surface reaction RuH₂(PF₃)_ads → RuH₂_ads + PF₃_ads over Ru(0001) | harmonic transition-state theory on RPBE//rev-vdW-DF2 (remark: an earlier saddle may be higher) | log10 of the forward rate constant in s⁻¹ (200 °C) 8.4 | log10 of the forward rate constant in s⁻¹ (300 °C) 9.1 | log10 of the forward rate constant in s⁻¹ (400 °C) 9.5 | log10 of the backward rate constant in s⁻¹ (300 °C, per site at unit coverages) 7.4
the gas-phase reaction SiMe3(NHtBu) → SiMe3 + NHtBu | ωB97M-V//PBE0-D3(BJ) (remark: not checked against measurements) | bond dissociation enthalpy at 298 K 433.3 kJ/mol | Gibbs energy of reaction at 298 K and 1 bar 376 kJ/mol | Gibbs energy of reaction at 500 K and 1 bar 336 kJ/mol | Gibbs energy of reaction at 700 K and 1 bar 296 kJ/mol
alpha-quartz O₂Si, Cr(Si) center, total spin moment of 1 μB in the +1 charge state and 2 μB in the 0 charge state | DFT-HSE06 (remark: such values missed their lab check) | relaxation energy (charge +1, from the geometry of charge 0) 1.10 eV | Huang Rhys factor (charge +1, from the geometry of charge 0) 16 | effective phonon energy (charge +1, along the +1/0 configuration coordinate) 56 meV | relaxation energy (charge 0, from the geometry of charge +1) 1.17 eV | Huang Rhys factor (charge 0, from the geometry of charge +1) 17 | effective phonon energy (charge 0, along the +1/0 configuration coordinate) 57 meV
[Hg(NH₃)₄]2+ (solvent: water), tetrahedral geometry, singlet state | ωB97M-V/SMD//B3LYP-D4 with no outer waters | HOMO energy -11.089 eV | LUMO energy (may be a diffuse state) 0.163 eV | continuum solvation energy -809.8 kJ/mol | dipole moment (about the center of mass) 0.05 D
gaseous RhF6, from the crystal with space group Pnma, 4 formula units per primitive cell, hypothetical packing copied from the Ir analogue | r²SCAN on geometries relaxed in each spin | energy of the S = 1/2 state relative to the S = 3/2 state 44 kJ/mol
first transition state in the aqueous cleavage of the Si-N bond of SiH3-NHSiH3 (a cluster model of hydrogen-rich nitride or polysilazane) by water (helped by H3PO4), 3 further explicit waters, etchant at 1 mol/L, associative path; at this point: Si-O forms | ωB97M-V/SMD//B3LYP-D4 | Si-N Wiberg bond order (bond to the leaving group) 0.61 | intrinsic atomic orbital charge on the central Si 0.91 e | intrinsic atomic orbital charge on the leaving N -0.95 e | Si-O Wiberg bond order (forming bond) 0.09
gas-phase reaction SiI3CH2CHCH2 → SiI2CHCHCH2 + HI | r²SCAN+rVV10//PBE0-D3(BJ) (remark: the same calculation in ωB97M-V missed its lab check on main-group barriers; the saddle lies below the separated products) | activation enthalpy at 298 K (one step) 259.4 kJ/mol
amorphous phase of InGaZnO₄ (3 K/ps quench), O atom (bonded to 2 Ga and 1 Zn; 2.70 Å from the defect) at interstitial H (charge -1; as a hydroxyl; nearest metals Ga at 2.4 Å, In at 2.6 Å, Ga at 2.7 Å, Ga at 2.9 Å and Zn at 3.1 Å) | DFT-r2SCAN (remark: such values missed their lab check; a learned potential made the glass; metals trap two of the electrons, and in HSE06 such forms are almost never as stable as charge +1) | quadrupole coupling C_Q of ¹⁷O -5.43 MHz | field-gradient asymmetry η 0.25